Hf2VC3 [P-3m1], B substituting for C (next to 3 Hf and 3 V), 1 in 12
functional: LAK
remark: doubtful: it includes the strain energy of another functional's geometry
substitutional energy: 0.55 eV

Na2LaSbS4 [P2/m]
functional: TASK
reciprocal of the direction-averaged inverse hole effective mass: 0.634 m0

Ag4Zn [C2/m], (100) surface plane, t_film = 9.5 Å
functional: r2SCAN
nearest-neighbor distance averaged over all atoms: 2.788 Å
separation of the film's two opposite outermost atomic planes: 8.773 Å
separation of the closest pair of atoms: 2.765 Å

Ru2CoAg [P3m1], (11-20) surface plane, t_film = 8.1 Å
functional: r2SCAN
magnetic moment per atom: 0.66 μB per atom

Ba3LaFe2O9 [P-3m1]
functional: WC
mean density of states in a window of roughly ±0.4 eV centred on EF: 0.296 states/eV per atom
electron spin polarization in an energy window around EF: -60.00 %
max. atomic spin moment ms: 2.045 Bohr magnetons

RuIr2NiAl4 [P4mm]
functional: HSE06
remark: doubtful: it includes the strain energy of another functional's geometry
ΔEf: -1.03 eV atom⁻¹

CaLa2Ir, (11-20) surface slab, ~8 Å thick, indexed on the ordered crystal's axes, outermost Ca replaced by Y
functional: HISS
magnetic moment per atom: 0.19 μB per atom

La2GeBr2 [P-3m1], neutral native Br interstitial, 35 atoms per supercell
functional: HSE06+D3(BJ)
computed width of the largest electronic gap close to EF: 0.705 eV
computed HOMO-LUMO gap: 0.000 eV

HfNi2Si2 [I4/mmm]
functional: LDA
mean density of states in a window of roughly ±0.4 eV centred on EF: 0.563 states/eV per atom

NbV2Ga2, (001) film, about 10 Å thick ({110} on the underlying tetragonal axes), with W for the outermost V
functional: HSE06
computed band gap: 0.00 eV

KScSe2, (11-20) surface slab, thickness ≈ 14 Å, indices referred to the ordered cell
functional: HSE12
E_vac − E_VBM: 5.10 eV

spinel manganous ferrite [Fd-3m], Ru at the Fe position, 1 out of 8
functional: PBEsol
remark: doubtful: the cell isn't fully relaxed
mean density of states in a window of roughly ±0.4 eV centred on EF: 0.736 states/eV per atom
electron spin polarization in an energy window around EF: -41.92 %
net μ_spin per cell: 28.82 Bohr magnetons
max. atomic spin moment ms: 3.631 Bohr magnetons

BaCuSe2 [P4/nmm], (001) surface plane, t_film = 9.4 Å
functional: rev-vdW-DF2
work function Φ: 4.88 eV

ScAu2Zn [Fm-3m]
functional: r2SCAN+SOC
mean density of states in a window of roughly ±0.4 eV centred on EF: 0.441 states/eV per atom

ScInGaN3 [P3m1], neutral vacant Ga site (site 1 of 2), relative to the pure elements, supercell of 36 atoms
functional: r2SCAN+D3(BJ)
defect formation enthalpy ΔHf: 7.03 eV

SrSnS2 [Pmn21]
functional: N12
computed width of the largest electronic gap close to EF: 0.938 eV
computed HOMO-LUMO gap: 0.938 eV